With HSE06 hybrid DFT, we obtain for Cd2GeO4 in I-42m, no. 121 an elastic-constant Debye temperature TD of 260.8 K.

With HSE06 hybrid DFT, we obtain for Ru5Ta in Cmmm, no. 65 an elastic-constant Debye temperature TD of 464.4 K.

Calculations on Sc3YO8 in Cm, no. 8 with DFT (PBEsol) yield an elastic-constant Debye temperature TD of 636.4 K.

With HSEsol, we obtain for Al6TeO12 in R-3, no. 148 an elastic-constant Debye temperature TD of 837.4 K.